Calculated properties

DFT-PBEsol gives B3As2Sb (space group P3m1) (-2.4% uniaxial strain along [0001]) a theoretical band-gap energy of 0.65 eV.